DFT results

Within GGA-PBEsol, Cs2AlH5 [P4/mmm] is found to have a polycrystalline shear modulus in the Voigt-Reuss-Hill approximation of 15.65 GPa, a Hill Young's modulus E_H of 37.17 GPa, a single-crystal elastic constant C11 of 42.68 GPa, a single-crystal elastic constant C12 of -0.34 GPa and a single-crystal elastic constant C13 of 11.34 GPa. Ba2CoNiSb2 [P-6m2] was studied in MACE-MPA-0 (machine-learned potential), where its polycrystalline shear modulus in the Voigt-Reuss-Hill approximation equals 19.41 GPa, its Hill Young's modulus E_H equals 50.93 GPa, its single-crystal elastic constant C11 equals 79.93 GPa, its single-crystal elastic constant C12 equals 49.85 GPa, its single-crystal elastic constant C13 equals 22.92 GPa and its single-crystal elastic constant C33 equals 65.38 GPa. Within MEAM (force field), MnFe5Ni [R3m] is found to have a polycrystalline shear modulus in the Voigt-Reuss-Hill approximation of 47.81 GPa, a Hill Young's modulus E_H of 131.1 GPa, a single-crystal elastic constant C11 of 260.4 GPa, a single-crystal elastic constant C12 of 134.6 GPa, a single-crystal elastic constant C13 of 114.0 GPa and a single-crystal elastic constant C33 of 272.0 GPa. Fe5BGe2 [I4/mcm] (using the Fe5BSi2 cell parameters) was studied in r²SCAN, where its nearest-neighbor distance averaged over all atoms equals 2.212 Å and its average distance from the Ge site to its 10 nearest neighbors equals 2.451 Å. Within r2SCAN+SOC, TiPt3Cu2 [Cmmm] is found to have a formation energy per atom of -0.60 eV per atom. HfCu4Zn [F-43m] (-1.5% strain along [110], no Poisson relaxation) was studied in MS-PBEl, where its computed E_gap equals 0.00 eV. Within MS-PBEl, MgRh4Al3 [Cmmm] (+1.5% (001) biaxial strain, out-of-plane dimension fixed) is found to have a D(E) averaged from about 0.2 eV below to about 0.2 eV above E_F of 0.179 states/eV per atom. Within rSCAN, ScTaO4 [Cmmm] ([010] axis strained uniaxially by +2%) is found to have a computed minimum direct energy gap of 3.087 eV. Within GGA-PBEsol, Nd2NiO4 [I4/mmm] is found to have a net spin moment of 0.76 μB/atom. Within MACE-MPA-0 (machine-learned potential), CuNbSe3 [C2/m] is found to have a formation energy per atom of -0.39 eV per atom. Ta4VWMn2 [P4/mmm] was studied in GAM, where its computed E_gap equals 0.00 eV. BaPbAu2As2 [P-3m1] was studied in WC, where its D(E) averaged from about 0.2 eV below to about 0.2 eV above E_F equals 0.171 states/eV per atom. Within MACE-MPA-0 (machine-learned potential), Cd2Al2O5 [R3m] is found to have a formation energy per atom of -2.07 eV per atom. In3Al4AsBi6 [R3m] ([0001] axis strained uniaxially by +0.8%) was studied in r²SCAN, where its mean transverse normal strain equals -0.175 %. Within GGA-PBEsol, TiWMn4 [F-43m] is found to have a cell volume per atom of 12.1 Å³/atom. Within r²SCAN, Ba3SiF2 [Immm] is found to have a formation energy per atom of -2.08 eV per atom.